r2SCAN+U and HSE06 run on V4CoNiO12 (P1, No. 1) (remark: signs depend on the cell's orientation) finished: piezoelectric strain coefficient (d11) = 0.3 pC/N, piezoelectric strain coefficient (d12) = 0.1 pC/N, piezoelectric strain coefficient (d13) = -0.1 pC/N, piezoelectric strain coefficient (d14) = 0.1 pC/N, piezoelectric strain coefficient (d15) = 1.0 pC/N, piezoelectric strain coefficient (d16) = -0.5 pC/N
r²SCAN run on AuGeAs (C2, No. 5) (remark: signs depend on the cell's orientation) finished: piezoelectric strain coefficient (d34) = 0.9 pC/N, piezoelectric strain coefficient (d36) = -9.5 pC/N
r²SCAN run on Ta2O5 (Cm) (remark: signs depend on the cell's orientation) finished: piezoelectric strain coefficient (d31) = -2.3 pC/N, piezoelectric strain coefficient (d32) = 6.4 pC/N, piezoelectric strain coefficient (d33) = -5.4 pC/N, piezoelectric strain coefficient (d35) = -0.8 pC/N
r²SCAN run on MgZnTi2O6 (R3) (remark: signs depend on the cell's orientation) finished: piezoelectric strain coefficient (d11) = 0.8 pC/N, piezoelectric strain coefficient (d14) = -2.4 pC/N, piezoelectric strain coefficient (d15) = -4.2 pC/N, piezoelectric strain coefficient (d22) = -0.8 pC/N, piezoelectric strain coefficient (d31) = -0.6 pC/N, piezoelectric strain coefficient (d33) = 0.3 pC/N
r²SCAN run on Ta2MgO6 (Pmn2_1, No. 31) (remark: signs depend on the cell's orientation) finished: piezoelectric strain coefficient (d15) = -29.5 pC/N, piezoelectric strain coefficient (d24) = -45.7 pC/N, piezoelectric strain coefficient (d31) = 0.4 pC/N, piezoelectric strain coefficient (d32) = -1.2 pC/N, piezoelectric strain coefficient (d33) = 0.8 pC/N
r²SCAN run on MgP2 (Pna21) (remark: signs depend on the cell's orientation) finished: piezoelectric strain coefficient (d15) = -4.2 pC/N, piezoelectric strain coefficient (d24) = 2.4 pC/N, piezoelectric strain coefficient (d31) = -1.6 pC/N, piezoelectric strain coefficient (d32) = 1.0 pC/N, piezoelectric strain coefficient (d33) = -0.2 pC/N
r²SCAN run on SmBS3 (Pna2_1, No. 33) (remark: signs depend on the cell's orientation) finished: piezoelectric strain coefficient (d15) = -8.5 pC/N, piezoelectric strain coefficient (d24) = -2.0 pC/N, piezoelectric strain coefficient (d31) = -1.5 pC/N, piezoelectric strain coefficient (d32) = -2.4 pC/N, piezoelectric strain coefficient (d33) = 1.6 pC/N
r²SCAN run on Cu3POSe3 (Cm, No. 8) (remark: signs depend on the cell's orientation) finished: piezoelectric strain coefficient (d11) = -5.5 pC/N, piezoelectric strain coefficient (d12) = 2.7 pC/N, piezoelectric strain coefficient (d13) = -0.5 pC/N, piezoelectric strain coefficient (d15) = 9.9 pC/N, piezoelectric strain coefficient (d24) = 7.6 pC/N, piezoelectric strain coefficient (d26) = 7.3 pC/N
r²SCAN run on Ti3MgLa2Ca2O12 (P1, No. 1) (remark: signs depend on the cell's orientation) finished: piezoelectric strain coefficient (d21) = 1.3 pC/N, piezoelectric strain coefficient (d22) = -0.5 pC/N, piezoelectric strain coefficient (d23) = -0.7 pC/N, piezoelectric strain coefficient (d24) = -4.8 pC/N, piezoelectric strain coefficient (d25) = 9.8 pC/N, piezoelectric strain coefficient (d26) = 30.7 pC/N
r2SCAN+rVV10 and r2SCAN run on In2S5 (Cc, No. 9) (remark: signs depend on the cell's orientation) finished: piezoelectric strain coefficient (d11) = 0.8 pC/N, piezoelectric strain coefficient (d12) = -10.3 pC/N, piezoelectric strain coefficient (d13) = 5.8 pC/N, piezoelectric strain coefficient (d15) = 1.4 pC/N, piezoelectric strain coefficient (d24) = -1.7 pC/N, piezoelectric strain coefficient (d26) = -22.8 pC/N
r2SCAN and HSE06 run on VAlY3S7 (P6_3, No. 173) (remark: signs depend on the cell's orientation) finished: piezoelectric strain coefficient (d14) = 0.6 pC/N, piezoelectric strain coefficient (d15) = 2.4 pC/N, piezoelectric strain coefficient (d31) = 1.5 pC/N, piezoelectric strain coefficient (d33) = -8.1 pC/N
r2SCAN+rVV10 and r2SCAN run on Ga2MgTeSe3 (P1, No. 1) (remark: signs depend on the cell's orientation) finished: piezoelectric strain coefficient (d31) = -0.5 pC/N, piezoelectric strain coefficient (d32) = 1.5 pC/N, piezoelectric strain coefficient (d33) = -1.1 pC/N, piezoelectric strain coefficient (d34) = 0.6 pC/N, piezoelectric strain coefficient (d35) = -1.9 pC/N, piezoelectric strain coefficient (d36) = 6.6 pC/N
r²SCAN run on AlCdCuS3 (Cm, No. 8) (remark: signs depend on the cell's orientation) finished: piezoelectric strain coefficient (d11) = 5.0 pC/N, piezoelectric strain coefficient (d12) = -1.8 pC/N, piezoelectric strain coefficient (d13) = -2.8 pC/N, piezoelectric strain coefficient (d15) = -1.3 pC/N, piezoelectric strain coefficient (d24) = 4.0 pC/N, piezoelectric strain coefficient (d26) = -6.5 pC/N
r²SCAN run on SrOHCl (P6_3mc, No. 186) (remark: signs depend on the cell's orientation) finished: piezoelectric strain coefficient (d15) = -14.1 pC/N, piezoelectric strain coefficient (d31) = 3.5 pC/N, piezoelectric strain coefficient (d33) = -9.1 pC/N
r2SCAN+rVV10 and r2SCAN run on AlSe (P-6m2) (remark: signs depend on the cell's orientation) finished: piezoelectric strain coefficient (d22) = 1.3 pC/N
r²SCAN run on Al2ZnSeS3 (P1, No. 1) (remark: signs depend on the cell's orientation) finished: piezoelectric strain coefficient (d31) = 0.2 pC/N, piezoelectric strain coefficient (d32) = -0.4 pC/N, piezoelectric strain coefficient (d33) = 0.2 pC/N, piezoelectric strain coefficient (d34) = 0.2 pC/N, piezoelectric strain coefficient (d35) = 0.4 pC/N, piezoelectric strain coefficient (d36) = -3.4 pC/N